methylated amorphous SiO2 (a model of SiOCH), with 2.8 Si-CH3 and 1.4 OH per nm², RuO4 adsorbed on a full inhibitor layer of butylphosphonic acid (bound by BuPO3H2 + OH* → PC4H10O3* + H2O; 0.7 per nm²), 1.45 nm² cell | transition-state theory on optB88-vdW//r²SCAN+rVV10 (remark: not checked against measurements; one patch of a glass that a learned potential made; the slab may have a lower form; with estimated vibrations) | Arrhenius E$_a$ for molecular desorption at 250 °C 0.37 eV | decadic logarithm of the molecular desorption rate constant in s⁻¹ at 150 °C 11.0 | decadic logarithm of the molecular desorption rate constant in s⁻¹ at 250 °C 11.8 | decadic logarithm of the molecular desorption rate constant in s⁻¹ at 350 °C 12.4